DFT results

rutile NbO2 was studied in revTPSS (remark: doubtful: it includes the strain energy of another functional's geometry), where its energy per atom referenced to the I41/a structure equals 30.31 meV atom⁻¹.